At the PBEsol ΔSCF on r²SCAN+rVV10 geometries level, a C atom (bonded to 3 H and N; one of 8 alike) of intact adsorbed Hf(NMe2)4 on monoclinic HfO₂(001) hydroxylated to 7.6 bridged OH groups/nm² (surface coverage 0.95 nm⁻²) (remark: its lab check passed, but had no case like this; at best metastable, as a reacted form is lower) shows a binding energy Eb of the carbon 1s level with respect to the vacuum level of the surface without adsorbates (calibrated to one measured line) of 290.33 eV.